Computed values

At the DFT (LDA) level, GaSb-I (under biaxial strain of -2.4% in the (001) plane, other dimensions fixed) shows a strain energy per atom of 13.38 meV/atom and a mean biaxial stress (tension positive) of -3.385 GPa. According to DFT-r2SCAN, Ba₆Mn₂N₆O in R-3, rhombohedral has a computed bandgap energy of 0.00 eV. At the DFT-HSE06 level, CuBS2 in P21 (remark: doubtful) shows a CBM effective mass of 0.96 m0. According to DFT-PBEsol, Rb₂NaTa₃O₉ in P-3m1, trigonal (with the lattice vectors of K₂NaTa₃O₉) has a compression modulus of 221 GPa.